formula; space group; case; method; result
Bi3SbSe6; P2_1/m, #11; -; r²SCAN+rVV10; magnetization M 0.00 μB/atom
Mg14CdBi; P-6m2, #187; -; DFT (r2SCAN); "theoretical density 3.02 g/cm^3; energy above the lowest-energy combination of other phases 41 meV per atom; atomization energy per atom 1.74 eV per atom; total density of states (TDOS) at E_F 0.35 per eV per atom"
Mg6TiO8; Fm-3m, #225; -; DFT (r2SCAN); volume 10.0 A^3/atom
(101) Tm4ZrN5 surface; C2/m, #12; -; DFT (r2SCAN); E_surf 1.37 J m⁻²
Rh6Zn5Ga; Cmmm; -; DFT (r2SCAN); lowest principal value of ρ_e-ph at 300 K from r2SCAN with any correction for spin-orbit interaction 4.06 uOhm cm
CsAuTe; Pmma, #51; carriers: electrons; a model fitted to full electron-phonon transport (PBEsol, on bands fitted to HSE06's, with spin-orbit coupling); maximum n-type power factor (direction-averaged, from a model fitted to full matrix elements) 8.2 μW/(cm K²)
orthorhombic GeS; Pnma; (100) surface; r²SCAN+D3; E_surf 0.25 J m⁻²
YWB4; Pbam, #55; -; DFT (r2SCAN); "modulus of rigidity 206 GPa; Young's modulus of elasticity 475 GPa"
ZnAl5O8; F-43m, #216; wavelength: 633, thickness: 10; DFT (PBEsol); "minimum plasma energy over polarizations 3.01 eV; plasma frequency anisotropy ω_p,mid/ω_p,max along the principal axes 1; transparency bandwidth above the lowest plasmon energy 4.92 eV; reflectance at 633 nm 2 %; negative of the ratio of the real to the imaginary part of the permittivity at 633 nm 0.00; L* 15"
Nb3Au2; I4/mmm, #139; -; the Boltzmann equation for a metal (on r²SCAN's electron-phonon coupling, with PBEsol's spin-orbit correction); "electron MFP at 300 K (r²SCAN, incl. SOC correction if any) 4.8 nm; r2SCAN electron-phonon resistivity at 300 K, SOC-corrected where applicable 31.87 uOhm cm; line resistivity at 8 nm linewidth and 300 K (square cross-section, r2SCAN with any spin-orbit coupling correction) 40.3 uOhm cm; Drude relaxation time at 300 K (r2SCAN, with any spin-orbit correction) 8.9 fs; maximum-to-minimum directional resistivity ratio from r2SCAN with any spin-orbit coupling correction 1.61; lowest principal value of ρ_e-ph at 300 K from r2SCAN with any correction for spin-orbit interaction 27.86 uOhm cm"
LaPt2B2C (lanthanum platinum borocarbide); I4/mmm, #139; -; DFT (r2SCAN); "modulus of rigidity 81 GPa; Young's modulus of elasticity 213 GPa"
Rb2Zn3SiP4; Ibam; -; G0W0 from r²SCAN (with r²SCAN's spin-orbit coupling added); "smallest direct bandgap in single-shot GW (G₀W₀) with spin–orbit effects 1.88 eV; calculated energy difference between the lowest direct and fundamental quasiparticle gaps (G₀W₀ including spin–orbit coupling) 0.05 eV"